compound & space group & system & method & volume per atom [Å^3/atom] \\
\hline
CaRh$_{2}$TlSi & I4mm, tetragonal & P = 5 GPa & DFT (r2SCAN) & 19 \\
Pb$_{2}$Ge$_{2}$S$_{3}$Se & R$\bar{3}$m, rhombohedral & - & DFT (LDA) & 22 \\
CaAu$_{2}$In & I4/mmm, tetragonal & - & GAM & 23 \\
Rh4NiAu & P4/mmm & - & hybrid DFT (HSE06) & 14 \\